Computed values

the gas-phase fragmentation of precursor ion [CF3CF2CH3]⁺ to rearranged product ion [CF3CF2CH2]⁺ by neutral loss of H (parent molecule: 1,1,1,2,2-pentafluoropropane) was studied in ωB97M-V//ωB97X-D3(BJ) (remark: not checked against measurements), where its dissociation energy at 0 K equals 1.11 eV.
the gas-phase dissociation InBrI⁻ → InI⁻ + Br was studied in ωB97M-V//ωB97X-D3(BJ) (remark: not checked against measurements), where its dissociation energy at 0 K equals 4.11 eV.
Within ωB97M-V//ωB97X-D3(BJ), the gas-phase reaction TiI2⁻ → TiI⁻ + I (remark: not checked against measurements; a ground state's spin is unsure) is found to have a dissociation energy at 0 K of 3.88 eV.
the gas-phase dissociation SiH2(OMe2)⁻ (in loosely held pieces) → SiH(OMe2)⁻ (as loosely held pieces) + H was studied in ωB97M-V//ωB97X-D3(BJ) (remark: not checked against measurements), where its dissociation energy at 0 K equals 3.15 eV.
the gas-phase dissociation RhCp(chd)⁺ → Rh(chd) + Cp⁺ (chd: 1,3-cyclohexadiene) was studied in ωB97M-V//ωB97X-D3(BJ) (remark: not checked against measurements), where its dissociation energy at 0 K equals 6.10 eV.
Within ωB97M-V//ωB97X-D3(BJ), the gas-phase dissociation BH3(thf)⁺ → BH2(thf)⁺ + H (thf: tetrahydrofuran) (remark: not checked against measurements) is found to have a dissociation energy at 0 K of 0.38 eV.
Within ωB97M-V//ωB97X-D3(BJ), the gas-phase dissociation VCl3(OEt)⁺ → VCl2(OEt) + Cl⁺ (remark: not checked against measurements) is found to have a dissociation energy at 0 K of 7.24 eV.
the gas-phase reaction TiCl2I⁻ → TiClI⁻ + Cl was studied in ωB97M-V//ωB97X-D3(BJ) (remark: not checked against measurements; a ground state's spin is unsure), where its dissociation energy at 0 K equals 5.28 eV.